TaRh6Au2 in Immm
functional: PET-MAD-S 1.6 (machine-learned potential)
lowest zone-center optical phonon frequency (negative if imaginary): 84.29 cm⁻¹

cubic Ba2TbSbO6 in Fm-3m, #225
functional: r2SCAN0
magnetization M: 0.60 μB per atom